DFT results

1. Y2Pt2Ga3 (space group C2/m): r2SCAN average QTAIM atomic volume of Y 15.3 Å^3, average QTAIM atomic volume of Pt 25.5 Å^3, average QTAIM atomic volume of Ga 17.1 Å^3
2. KSn$_{5}$Br$_{11}$ (space group C2/m): r²SCAN+rVV10 average QTAIM atomic volume of K 25.6 Å^3, average QTAIM atomic volume of Sn 25.1 Å^3, average QTAIM atomic volume of Br 36.9 Å^3
3. Au2RuCl6 (space group C2/c): r²SCAN+rVV10 average QTAIM atomic volume of Au 25.2 Å^3, average QTAIM atomic volume of Ru 12.6 Å^3, average QTAIM atomic volume of Cl 25.6 Å^3
4. C$_{14}$H$_{14}$Sn (space group P$\bar{1}$): r²SCAN+rVV10 average QTAIM atomic volume of Sn 17.9 Å^3, average QTAIM atomic volume of C 11.0 Å^3, average QTAIM atomic volume of H 6.8 Å^3
5. Nb$_{2}$NiZn (space group P4/mmm): r2SCAN average QTAIM atomic volume of Nb 15.1 Å^3, average QTAIM atomic volume of Ni 14.2 Å^3, average QTAIM atomic volume of Zn 15.3 Å^3
6. TaNb$_{6}$W$_{5}$ (space group Immm): r2SCAN average QTAIM atomic volume of Ta 17.2 Å^3, average QTAIM atomic volume of Nb 14.7 Å^3, average QTAIM atomic volume of W 19.7 Å^3
7. Co$_{6}$(P$_{3}$O$_{10}$)(P$_{2}$O$_{7}$)$_{2}$ (space group P2$_{1}$/m): r²SCAN+U average QTAIM atomic volume of Co 9.5 Å^3, average QTAIM atomic volume of P 2.8 Å^3, average QTAIM atomic volume of O 14.1 Å^3
8. Ag7SnTe6 (space group R3): r²SCAN+rVV10 average QTAIM atomic volume of Ag 20.7 Å^3, average QTAIM atomic volume of Sn 22.2 Å^3, average QTAIM atomic volume of Te 33.3 Å^3
9. CaFe2O4-type NaTi$_{2}$O$_{4}$: r²SCAN+U average QTAIM atomic volume of Na 7.5 Å^3, average QTAIM atomic volume of Ti 7.4 Å^3, average QTAIM atomic volume of O 12.8 Å^3
10. Tl$_{5}$Te$_{2}$I (space group I4/mcm): r²SCAN+rVV10 average QTAIM atomic volume of Tl 30.8 Å^3, average QTAIM atomic volume of Te 39.0 Å^3, average QTAIM atomic volume of I 42.5 Å^3
11. CoCu14In (space group Amm2): r2SCAN average QTAIM atomic volume of Co 12.0 Å^3, average QTAIM atomic volume of Cu 11.8 Å^3, average QTAIM atomic volume of In 14.7 Å^3
12. Ba$_{3}$AlS$_{4}$Br (space group Pnma): r²SCAN+rVV10 average QTAIM atomic volume of Ba 26.6 Å^3, average QTAIM atomic volume of Al 4.8 Å^3, average QTAIM atomic volume of S 32.9 Å^3, average QTAIM atomic volume of Br 35.5 Å^3